- gas-phase reaction Sn(SiH3)4 → Sn(SiH3)3 + SiH3: r²SCAN-D4//PBE0-D3(BJ) bond dissociation energy at 298 K (as an enthalpy) 246.6 kJ/mol